{"compound": "TmMoO4", "space_group": "C2/c", "method": "hybrid HSE06, quasi-harmonic to first order", "mean linear thermal expansion from 300 to 1000 K by HSE06 [10⁻⁶/K]": 9.2, "mean linear thermal expansion at 300 K by HSE06 [10⁻⁶/K]": 8.0, "mean Grüneisen parameter at 300 K by HSE06": 1.47, "thermal pressure coefficient at 300 K by HSE06 [MPa/K]": 3.93}